DFT results

- a shorted capacitor of polar (Pca21) Hf0.5Zr0.5O2 (001) between W(110) electrodes, 8 cation planes thick, ordered alloy, bcc W strained to fit the film, abrupt single-domain model, polarization counted from cubic fluorite, with La in place of all the outermost cations and 1/2 O removed for each outermost cation at its top interface, polarized away from the top interface, planes counted from the interface that the polarization points away from: r2SCAN+rVV10 (remark: not checked against measurements) electronic density of states D(EF) in cation layer 7 0.0086 per eV per cation, electronic density of states D(EF) in cation layer 8 0.21 per eV per cation